With Boltzmann equation in PET-MAD, on a structure that the potential relaxed and DFT didn't, we obtain for AgCdInPo3 (Cm, No. 8) (temperature: 300) a mean relative phonon linewidth at 300 K (BTE, machine-learning potential) of 2.90 %, a wave-like tunneling fraction of κL at 300 K from the Boltzmann transport equation with a machine learning potential of 2.00 %, a proportion of heat-carrying phonon scattering due to 4-phonon interactions at 300 K (Peierls-Boltzmann equation, machine-learning force field) of 31.0 % and a MLIP-BTE mean free path Λ50 at 50% thermal conductivity accumulation at 300 K of 61.1 nm.
Calculations on 2H delafossite AgCoO2 (temperature: 300, mass of: Ag, mass: 59.0) with Boltzmann equation in r2SCAN, with Ag's mass set to 59 yield a relative coherence contribution to the lattice thermal conductivity at 300 K (BTE, r2SCAN, one element's mass changed) of 0.12 %, a four-phonon contribution to the total scattering rate of heat-carrying phonons at 300 K with one element's mass modified (BTE, r2SCAN) of 10.9 %, a mean free path Λ50 at which the normalized cumulative κ_lat reaches 0.5 (r²SCAN BTE, one element's mass modified, T = 300 K) of 76.6 nm, a lattice thermal conductivity along the a axis at 300 K from the Boltzmann transport equation in r2SCAN with the atomic mass of one element changed of 93.90 W/mK, a κL along b at 300 K (r2SCAN, phonon BTE, modified mass for one element) of 93.90 W/mK and a κL along c at 300 K (r2SCAN BTE, mass of one atomic species changed) of 46.64 W/mK.
Calculations on BaO6TeZr (P-31c, No. 163) with HSE06 yield a mean atomic volume of 16.1 Å³ per atom.
With anisotropic Eliashberg theory in PBEsol, we obtain for OSbSc2 (Pmmn, No. 59) (remark: relaxed again into space group P4/nmm) a superconducting critical temperature Tc (anisotropic Migdal–Eliashberg) of 0.1 K.
With PBEsol, we obtain for Bi2O2S (Pnnm, No. 58) (temperature: 300) a largest eigenvalue of the κl tensor at 300 K (Peierls–Boltzmann equation, DFT-PBEsol) of 2.65 W/mK, a directionally averaged isotopically pure lattice thermal conductivity κ_lat at 300 K from the Boltzmann transport equation with the PBEsol functional of 2.27 W/mK, a PBEsol-BTE ratio of four-phonon to total scattering for heat-transporting modes at T = 300 K of 18.9 %, a mean free path at which the normalised cumulative κph reaches 0.5 at 300 K in PBEsol BTE calculations of 3.0 nm, a lattice thermal conductivity along the a axis at 300 K from the Boltzmann transport equation with the PBEsol functional of 2.65 W/mK and a b-axis lattice thermal conductivity κ_lat at 300 K (PBEsol, phonon BTE) of 1.52 W/mK.
With revTPSS, we obtain for C2CoTa4 (Cmcm, No. 63) a mean atomic volume of 13.0 Å³ per atom.
With HSE06, on the structure from r2SCAN, of the electrons alone, at long wavelengths, we obtain for Li3BN2 (P42/mnm) a HSE06 refractive index of 1.893 and a birefringence Δn calculated with HSE06 of 0.063.
Calculations on GeSe2 (Fdd2, No. 43) (gap: HSE06, wavelength: 589, thickness: 500) with r2SCAN with independent particles and HSE06's gap, at 589 nm yield a n at 589 nm (for ħω < direct Eg) of 2.80 and a birefringence at 589 nm (if below the direct band gap) of 0.096.